Simulation summary

## HfWC (No. 156)
PBEsol results
density of states within about 0.2 eV of the Fermi energy: 0.363 states/eV per atom
mean Fermi speed: 2.248 10⁵ m/s
arithmetic mean of the Voigt and Reuss shear moduli: 115.8 GPa
VRH Young's modulus: 301.0 GPa
elastic stiffness constant C11: 440.5 GPa
elastic stiffness constant C12: 162.8 GPa

## potassium, thin film exposing the (001) face, about 8 Å thick, with Cs for the outermost K
rSCAN results
remark: doubtful
density of states within about 0.2 eV of the Fermi energy: 1.109 states/eV per atom

## PtNi₃ (No. 12)
LDA results
density of states within about 0.2 eV of the Fermi energy: 1.702 states/eV per atom
spin polarization P close to the Fermi level: -70.41 %
maximum spin magnetic moment on a single atom: 0.682 Bohr magnetons

## FePtGa₂ (No. 123), (110) surface, 10.5 Å film
PBEsol results
remark: doubtful
density of states within about 0.2 eV of the Fermi energy: 0.705 states/eV per atom